Calculated properties

S2 Ta1 (#166), Ru dopant on a Ta site, sublattice concentration 1/8; PET-OMAD-S (machine-learned potential) (remark: doubtful: it includes the strain energy of another functional's geometry); substitutional energy 1.51 eV